DFT results

According to PBEsol+D3(BJ), a neutral In vacancy (site 2 of 2) in In2GaAl3P6 (P3m1) (36-atom cell) has a maximum local spin moment of 0.257 μ_B.